Simulation summary

Within Boltzmann equation in the hybrid HSE06, with Al's mass set to 150, copper aluminum telluride in I-42d (temperature: 300, mass of: Al, mass: 150.0) is found to have an average κL at 300 K (HSE06 BTE, one element's mass modified) of 8.14 W/(m·K), a lattice thermal conductivity along the most conductive direction at 300 K from the Boltzmann transport equation (HSE06, atomic mass of one element changed) of 8.82 W/(m·K), a phonon thermal conductivity κph in the lowest-κ direction at 300 K, from the Boltzmann equation with the HSE06 hybrid functional and a modified mass for one element of 7.80 W/(m·K), a κph along the most conductive direction divided by κph along the least conductive at 300 K (Peierls–Boltzmann equation, HSE06, one element's mass artificially changed) of 1.13, an average κL without isotope scattering at 300 K (HSE06 BTE, one element's mass modified) of 8.22 W/(m·K) and a mean relative phonon linewidth at 300 K (BTE, HSE06, one element's mass changed) of 1.22 %.